According to r²SCAN, a (105)-oriented surface of Ru<sub>5</sub>ZnSi<sub>4</sub> (space group P4/mmm) has an E<sub>surf</sub> of 2.0 J/m2.
At the r²SCAN level, a (023)-oriented surface of Sc<sub>2</sub>TiO<sub>5</sub> (space group Cmcm) shows an E<sub>surf</sub> of 1.1 J/m2.
According to GGA-PBEsol, the (011) surface of MnCoSi2 (space group P21) (no spin) has an E<sub>surf</sub> of 2.6 J/m2.
According to r²SCAN, a (112)-oriented surface of Ca<sub>5</sub>Sb<sub>3</sub>O (space group I4/mcm) has an E<sub>surf</sub> of 0.7 J/m2.
According to r²SCAN, the (112) surface of Rb2KScF6 (space group I4/m) has an E<sub>surf</sub> of 0.4 J/m2.
According to r2SCAN+rVV10, a (311)-oriented surface of sulvanite-type Cu<sub>3</sub>VTe<sub>4</sub> (remark: may be polar) has an E<sub>surf</sub> of 0.7 J/m2.
According to r²SCAN, the (210) surface of YNiSb (space group F-43m) (no spin) has an E<sub>surf</sub> of 1.4 J/m2.
At the r²SCAN level, a (332)-oriented surface of tetragonal Fe<sub>2</sub>B shows an E<sub>surf</sub> of 2.8 J/m2.
At the r²SCAN level, the (111) surface of Fe7Co (space group Im-3m) shows an E<sub>surf</sub> of 2.8 J/m2.
At the r2SCAN+rVV10 level, the (102) surface of Al2SiS (space group I-42d) shows an E<sub>surf</sub> of 1.0 J/m2.
At the r²SCAN level, the (001) surface of BaRh5P3 (space group Cmcm) shows an E<sub>surf</sub> of 1.3 J/m2.
At the r²SCAN level, a (0001)-oriented surface of Ho<sub>2</sub>Th (space group R-3m) shows an E<sub>surf</sub> of 1.0 J/m2.
At the r2SCAN+rVV10 level, the (211) surface of Zn2GeSiP4 (space group I-4) shows an E<sub>surf</sub> of 1.2 J/m2.
At the GGA-PBEsol level, the (110) surface of B2 ScAl (space group Pm-3m) shows an E<sub>surf</sub> of 1.4 J/m2.
According to r²SCAN, the (221) surface of La3AlS6 (space group Cmc21) has an E<sub>surf</sub> of 0.6 J/m2.
At the r²SCAN level, a (103)-oriented surface of NiRh<sub>3</sub>Zn<sub>4</sub> (space group P4/mmm) (spin-paired calculation) shows an E<sub>surf</sub> of 2.0 J/m2.
According to r²SCAN, a (001)-oriented surface of Ti<sub>3</sub>Al<sub>5</sub> (space group Pmmm) has an E<sub>surf</sub> of 1.7 J/m2.
At the r²SCAN level, a (110)-oriented surface of Ba<sub>4</sub>Ta<sub>4</sub>O<sub>11</sub> (space group P4/mmm) shows an E<sub>surf</sub> of 1.2 J/m2.
At the r²SCAN level, a (0001)-oriented surface of K<sub>3</sub>Cu<sub>3</sub>P<sub>2</sub> (space group R-3m) (remark: may be polar) shows an E<sub>surf</sub> of 0.5 J/m2.
According to r²SCAN, the (210) surface of Co2MnSn (space group Fm-3m) has an E<sub>surf</sub> of 1.9 J/m2.
According to r2SCAN+rVV10, a (110)-oriented surface of RbPb<sub>2</sub>F<sub>5</sub> (space group Immm) has an E<sub>surf</sub> of 0.3 J/m2.
According to r²SCAN, a (11-1)-oriented surface of Th<sub>3</sub>B<sub>2</sub>C<sub>3</sub> (space group P2/m) has an E<sub>surf</sub> of 1.3 J/m2.
According to r²SCAN, a (112)-oriented surface of Hf<sub>2</sub>NiAl<sub>8</sub> (space group P4/mmm) (spin-paired calculation) has an E<sub>surf</sub> of 1.4 J/m2.
At the r²SCAN level, the (331) surface of CuRuO4 (space group Cmmm) shows an E<sub>surf</sub> of 0.9 J/m2.
According to r²SCAN, a (112)-oriented surface of LaPdCuGa<sub>2</sub> (space group P4/nmm) has an E<sub>surf</sub> of 1.1 J/m2.
According to r²SCAN, a (213)-oriented surface of scheelite-type NaReO<sub>4</sub> has an E<sub>surf</sub> of 0.2 J/m2.
At the r²SCAN level, the (101) surface of Hf3V2Ga6 (space group Pmmn) shows an E<sub>surf</sub> of 1.8 J/m2.
According to r²SCAN, a (110)-oriented surface of TlAsO<sub>2</sub> (space group Pbcm) (remark: perhaps lowered by a distortion) has an E<sub>surf</sub> of 0.2 J/m2.
At the r²SCAN level, a (021)-oriented surface of Th<sub>2</sub>Al<sub>2</sub>C<sub>3</sub> (space group Pnnm) shows an E<sub>surf</sub> of 1.5 J/m2.
At the r2SCAN+D4 level, a (100)-oriented surface of C<sub>2</sub>ONSF (space group Pca2<sub>1</sub>) shows an E<sub>surf</sub> of 0.1 J/m2.
At the r²SCAN level, a (110)-oriented surface of Sc<sub>4</sub>AuAl<sub>3</sub> (space group P4/mmm) shows an E<sub>surf</sub> of 1.3 J/m2.
According to r²SCAN, a (301)-oriented surface of IrAu<sub>8</sub> (space group I4/mmm) has an E<sub>surf</sub> of 1.0 J/m2.